Computed values

Formula, Symmetry, Theory, Permittivity at 633 nm (ε1), Permittivity at 633 nm (ε2)
monoclinic Ti3Ta2NbC6, #12, r²SCAN, 4.1, 7.6
hexagonal Zr3Co2Zn3, #189, r²SCAN, 0.00, 25
orthorhombic PdInGa2, #63, r²SCAN, -19, 36
hexagonal YMgIn, #194, r²SCAN, 0.34, 13
tetragonal Er2Pd2In, #127, r²SCAN, -3.0, 13
Sc6RhIr5, Cmmm, r²SCAN, -9.1, 12
Ba3In2Ga3, P63/mmc, r²SCAN, 5.8, 21
Pt3Ag, Cmmm, r²SCAN, -17, 17
tetragonal Sr2Ag5Ga3, #115, r²SCAN, -11, 18
tetragonal La2ScAu3Ga4, #115, r²SCAN, -2.1, 20
rhombohedral CaLaY2In4, #166, r²SCAN, -3.3, 26
LiSn3I8, R-3m, r²SCAN+rVV10, 6.7, 1.1